Ru2P in Pnma, +1% biaxial strain in the (001) plane by r2SCAN meta-GGA → N(E) within ~0.4 eV of E_F 0.871 states/eV per atom
SnZn2SeTe2 in Cm by r2SCAN meta-GGA → conduction-band effective mass 0.45 m_e
CuS in F-43m by rev-vdW-DF2 → N(E) within ~0.2 eV of E_F 0.831 states/eV per atom, ⟨v_F⟩ 4.885 10⁵ m/s, total energy with respect to the P63/mmc structure 15.79 meV per atom
CuBr in Pa-3, at 6 GPa by HSE06 hybrid DFT → calculated direct band gap 1.902 eV [lab value: CuBr (γ, F-43m) at ambient pressure: band gap 2.91 eV (298 K, direct)]
β-MoSi2 in P6222, +1.2% biaxial strain in the (0001) plane by DFT (PBEsol) → E_strained − E_unstrained 4.894 meV per atom, mean in-plane stress (negative in compression) 4.912 GPa
Ge9Si in I-4m2, +1.2% biaxial strain in the (001) plane by GFN1-xTB (tight binding) → calculated energy band gap 0.0 eV
AlPO4 in I-4, -2.25% biaxial strain in the (001) plane by MACE-MPA-0 (machine-learned potential) → E_strained − E_unstrained 2.068 meV per atom, mean in-plane stress (negative in compression) -0.893 GPa
ZnS in P63/mmc by DFT (PBEsol) → ΔE relative to P63mc (form 1) 292.6 meV per atom